PBEsol predicts that Mg7Li (P-6m2) (-0.5% biaxial strain in the (0001) plane) has a density of states within about 0.2 eV of the Fermi level of 0.389 states/eV per atom, an energy relative to the unstrained cell of 0.462 meV/atom and a mean in-plane stress, positive in tension of -0.416 GPa.